crystal & symmetry & system & theory & remark & result \\
\hline
corundum (Al2O3) & - & O vacancy, q = +2, defect density 1×10²⁰ cm⁻³, without phonon-carrier scattering, orientational average & HSE06 (partly with r²SCAN force constants) + T-matrix and Boltzmann transport & the same calculation in r2SCAN missed its lab check on dopants that give free carriers; the defect's scattering is probably a little low; a lower structure may have been missed; this charge state may not be the stable one & lattice thermal conductivity (T = 300 K, boundary mean free path Λ_b = 20 nm) 11.0 W/mK; lattice thermal conductivity (T = 300 K, boundary mean free path Λ_b = 100 nm) 17.7 W/mK; lattice thermal conductivity (T = 300 K, boundary mean free path Λ_b = 1000 nm) 26.0 W/mK \\
4H-SiC & P63mc, no. 186 & Mg-on-C substitution, 4H polytype, quasi-cubic C site, neutral charge state, Mg relaxed off-site into an interstitial–vacancy-like pair, directionally averaged & r²SCAN + T-matrix and Boltzmann transport & this method missed its lab check; rough, as it's largely extrapolated to long waves & lattice thermal conductivity at room temperature for a defect concentration of 1 × 10²¹ cm⁻³ 67.0 W/mK \\
C & Fd-3m & Pt on C's site, charge +2, no free-carrier scattering & PBEsol (partly with r²SCAN force constants) + T-matrix and Boltzmann transport & the same calculation in r2SCAN missed its lab check on dopants that give free carriers; from a small supercell, whose images affect the defect strongly & lattice contribution to the thermal conductivity at room temperature with 1 × 10¹⁷ defects per cm³ 2280 W/mK; lattice component of the thermal conductivity at room temperature with 1 × 10¹⁸ defects per cm³ 2130 W/mK; κ_ph (T = 300 K, n_def = 1 × 10¹⁹ cm⁻³) 1480 W/mK; κ_ph (T = 300 K, N_def = 1 × 10²⁰ cm⁻³) 480 W/mK; lattice thermal conductivity at room temperature for a defect concentration of 1 × 10²¹ cm⁻³ 91.2 W/mK \\
ZnInGaO4 & R3m & F on O's site, ordered model, (1 Ga + 3 Zn)-coordinated O site, charge +1, no free-carrier scattering, 1e20 defects/cm³, averaged over directions & r²SCAN + T-matrix and Boltzmann transport & this method missed its lab check on dopants that give free carriers; the defect's scattering is probably a little low; the real, disordered material conducts heat much less well & lattice thermal conductivity (T = 300 K, boundary mean free path Λ_b = 20 nm) 5.23 W/mK; lattice thermal conductivity (T = 300 K, boundary mean free path Λ_b = 100 nm) 8.94 W/mK; lattice thermal conductivity (T = 300 K, boundary mean free path Λ_b = 1000 nm) 14.9 W/mK \\